[r²SCAN] Σ41 (540)[001] symmetric tilt grain boundary in bcc Mo (remark: this method missed its lab check): excess energy of the grain boundary per unit area = 1.458 J/m^2, interfacial excess volume per unit area = 0.13 Å
[PBEsol] the Σ77 (8-23)[11-2] symmetric tilt grain boundary in fcc Ir (remark: the same calculation in r2SCAN missed its lab check): excess energy of the grain boundary per unit area = 1.882 J/m^2
[RPBE] Σ3 [11̄0] (772̄)/(1 1 10) asymmetrical tilt grain boundary in bcc tantalum (remark: the same calculation in r2SCAN missed its lab check): excess energy of the grain boundary per unit area = 0.999 J/m^2
[RPBE] Σ5 (001) twist grain boundary in CsCl-type RuAl (remark: not checked against measurements; a lower structure may exist): excess energy of the grain boundary per unit area = 1.498 J/m^2
[r²SCAN] Σ21 (541)[-111] symmetric tilt grain boundary in fcc Au (remark: this method missed its lab check; may depend on the cell's size): excess energy of the grain boundary per unit area = 0.375 J/m^2, interfacial excess volume per unit area = 0.28 Å
[r²SCAN] Σ51 (551)[1-10] symmetric tilt grain boundary in CsCl-type RhAl (remark: not checked against measurements): excess energy of the grain boundary per unit area = 1.497 J/m^2, interfacial excess volume per unit area = 0.38 Å
[PBEsol] [11̄00](224̄5) STGB of hcp Ru (remark: the same calculation in r2SCAN missed its lab check): excess energy of the grain boundary per unit area = 2.120 J/m^2
[PBEsol] the (011) twin boundary in monoclinic HfO2 (remark: not checked against measurements; may depend on the cell's size): excess energy of the grain boundary per unit area = 0.677 J/m^2